First-principles data

transition-state theory on r²SCAN+rVV10 run on clean (0001) surface of ruthenium, dimethylbis(methylcyclopentadienyl)hafnium adsorbed, 1.57 nm² cell, gas at 10 Pa (remark: the adsorbed molecule has a nearly broken bond) finished: lg θ_eq for molecular adsorption at 250 °C, with no reactions considered = 0.0